hydroxylated m-ZrO2(-111) slab carrying 4.5 bridging OH groups per square nanometre, reaction O-H* + Ti(OiPr)4 → O-Ti(OiPr)3* + iPrOH (first ligand exchange), simulation box cross-sectional area: 1.33 nm2 by r²SCAN+rVV10 (remark: includes a rearrangement of the surface) → zero-point correction to the adsorption energy before reaction -0.01 eV
reaction NiCl2* + SiI3* → NiCl* + SiClI3* on Ni/Si-terminated NiSi(010) (axes b < a < c) by harmonic transition-state theory on optB88-vdW//rev-vdW-DF2 (remark: the same calculation in rev-vdW-DF2 missed its lab check on barriers; an adsorbate has partly split; a reactant or product has no intact minimum; further bonds break past the saddle) → log10 of the forward rate constant in s⁻¹ (200 °C, per site at unit coverages) 10.2, log10 of the forward rate constant in s⁻¹ (300 °C, per site at unit coverages) 10.6, log10 of the forward rate constant in s⁻¹ (400 °C, per site at unit coverages) 10.9
third transition state in the aqueous cleavage of the Si-N bond of Si(OH)2F-NHSiH3 (a cluster model of silicon nitride) by HF2⁻ with NH4⁺, 3 further explicit waters, etchant at 1 mol/L, its parts already together, associative path; at this point: Si-N breaks by B3LYP-D4/C-PCM → Si-N distance (bond to the leaving group) 2.391 Å, magnitude of the imaginary frequency 128 cm-1
SiH2I adsorbed on Co/Si-terminated CoSi(100) precovered with 3.2 Me-amd per nm², 1.56 nm² cell, Me-amd: N,N'-dimethylacetamidinate by rev-vdW-DF2 (remark: the layer has a lower arrangement that the search missed) → net Bader charge on the adsorbate -0.32 e, work function change on adsorption 0.86 eV, highest harmonic wavenumber of the adsorbate 2083 cm-1
the reaction Al(CH3)Cl* → Al(CH3)* + Cl* on Al-terminated Ni2Al3(10-11) by rev-vdW-DF2 (remark: this method missed its lab check) → activation barrier from the adsorbed reactant 0.03 eV
In_Hf defect near the interface between amorphous HfO2 and the amorphous In3GaZn2O8 beneath it, d = 5.6 Å from interface 2 into a-HfO2, local coordination 6 × O by HSE06 (remark: one site in one model; involves a charge at which the stack's own anions bond to each other; this method missed its lab check; includes rebonding) → mass-weighted displacement ΔQ between the charge states (+1/-1) 10.1 amu^½ Å
solid C8H18Cl2N2Sb2 (SMILES CC(C)(C)[N]1[Sb]2([Cl])=[Sb]1([Cl])[N]2C(C)(C)C), molecular crystal, space group P21/c, Z = 12 in the primitive cell by r²SCAN+rVV10//rev-vdW-DF2 (remark: the same calculation in rev-vdW-DF2 missed its lab check on differences between like compounds; the crystal's bond lengths may be wrong, to judge by measurements; the molecule's bonding changes as it leaves the crystal; the crystal's structure is less sure, from a coarse mesh) → static sublimation energy (no vibrations) 111.3 kJ/mol, sublimation enthalpy at 298 K (estimated as the static energy minus 2RT) 106.3 kJ/mol
the product complex of the gas-phase protolysis Al(CH3CH(CH3)O)(CH3)2 + CH3SH → Al(CH3S)(CH3)2 + CH3CH(CH3)OH, singlet by ωB97M-V//ωB97X-D3(BJ) (remark: not checked against measurements) → enthalpy at 298 K relative to the separated reactants -57.2 kJ/mol